DFT results

When Cu self-diffusion along the Σ3 (111)[1-10] symmetric tilt grain boundary in fcc Cu is calculated with DFT-PBEsol (remark: the same calculation in r2SCAN missed its lab check), the activation energy for diffusion along [11̄0] (including any defect formation energy) is 2.05 eV, the activation energy for diffusion along [112̄] (including any defect formation energy) is 2.05 eV and the activation energy difference relative to bulk diffusion, along the easiest direction is -0.02 eV.